## SrAgAlGa5 (P4mm)
r²SCAN+SOC results
remark: doubtful: the cell and its end members may not have kept one structure
energy of mixing ΔE_mix (reference states: SrAgAl6 and SrAgGa6, both in space group P4/mmm): 13.94 meV/atom